LiCdP [Pnma]
functional: DFT (r2SCAN)
formation energy: -0.52 eV per atom

CeRu3Si2 [P6/mmm], spin-unpolarized
functional: DFT (r2SCAN)
density: 8.57 g/cm³
cohesive energy: 6.06 eV/atom
states at Fermi level: 0.811 per eV per atom

Ce2MgGe2 [P4/mbm]
functional: DFT (r2SCAN)
formation energy: -0.79 eV per atom

AlSe [P63/mmc], spin-unpolarized
functional: r2SCAN+rVV10
volume: 25.0 Å³ per atom